Computed values

According to HSE06, CuNb2S5O (P1) (+3% uniaxial strain along [010]) has a DOS near E_F (about ±0.2 eV) of 0.206 states/eV per atom, an E_strained − E_unstrained of 2.937 meV atom⁻¹ and a uniaxial stress σ (positive in tension) of 1.487 GPa. According to r2SCAN, VTa3 (P4/mmm) (with the lattice vectors of VW3) has a DOS near E_F (about ±0.2 eV) of 1.328 states/eV per atom, a mean magnitude of the group velocity on the Fermi surface of 4.961 10⁵ m/s, a ħω_p (directional average) of 9.043 eV, a Drude plasma frequency for light polarized in the basal plane of 8.998 eV, a Drude plasma energy ħω_p along the c axis of 9.131 eV and a (ρλ)_avg over directions of 3.847 10⁻¹⁶ Ω m².